Calculated properties

DFT (r2SCAN) predicts that MgSc<sub>2</sub>O<sub>4</sub> in No. 227 has an rms vibrational amplitude of magnesium along a single axis at T = 0 K of 0.050 angstrom, an rms vibrational amplitude of scandium along a single axis at T = 0 K of 0.040 angstrom and an rms vibrational amplitude of oxygen along a single axis at T = 0 K of 0.052 angstrom.